Calculated properties

Within GGA-PBEsol, YScTa2O8 [P2] is found to have a ΔE_mix vs. P2/c YTaO4 and P2/c ScTaO4 of 22.35 meV per atom.